Calculated properties

At the r2SCAN level, La3Ir3Zn2 (space group No. 63) shows a (ρλ)_max (worst transport axis) of 33.1 ×10⁻¹⁶ Ω m².
At the r2SCAN+U level, Na7Co2O6 (space group Cc) shows an elastic stiffness constant C46 of -3.5 GPa.
According to r2SCAN, UFe8Al4 (space group No. 139) has a formation energy of -0.1 eV per atom.
At the r2SCAN+rVV10 level, Ba3GaO (space group Pnma) shows an average Ba Bader charge of 1.11 e, an average Ga Bader charge of -1.86 e and an average O Bader charge of -1.49 e.
According to r2SCAN, Zr5PdBi3 (space group No. 193) has an absorptive part of the interband relative permittivity at 3 eV of 14 and an absorptive part of the interband relative permittivity at 5 eV of 14.
According to r2SCAN, La2Ni3PtSn4 (space group No. 115) has an absorptive part of the interband relative permittivity at 3 eV of 9.8 and an absorptive part of the interband relative permittivity at 5 eV of 7.9.
At the r2SCAN level, NaLi3FeH6 (space group R-3m) shows an average Na Bader charge of 0.85 e, an average Li Bader charge of 0.87 e, an average Fe Bader charge of 0.27 e and an average H Bader charge of -0.62 e.
At the r2SCAN+rVV10 level, RbUTiTe5 (space group No. 51) shows an abs(m_spin) on U (SOC) of 2.05 μB and an abs(m_spin) on Ti (SOC) of 0.31 μB.